formula; system; method; remark; classical turning point at 1 eV [Å]; classical turning point at 3 eV [Å]; classical turning point at 10 eV [Å]; classical turning point at 30 eV [Å]; classical turning point at 100 eV [Å]; classical turning point at 300 eV [Å]
two-atom system of uncharged Cl and Ca in free space; lowest-lying state found, central collision (b = 0), energy in the centre-of-mass frame; scalar-relativistic MP2; not checked against measurements; 1.775; 1.701; 1.530; 1.278; 0.962; 0.713